Computed values

crystal & symmetry & case & method & result \\
\hline
Y2Re2CSi2 & #12 & P = 6 GPa & DFT-r2SCAN & unit-cell parameter a 10.78 angstrom; b-axis length 3.947 angstrom; cell length c 6.833 angstrom; density ρ 8.892 g/cm³; ⟨dNN⟩ 2.263 angstrom; minimum distance from Si to its nearest neighbors 2.427 angstrom \\
In6AlGaAs8 & #38 & - & DFT-HSE06 & theoretical direct band gap 0.763 eV \\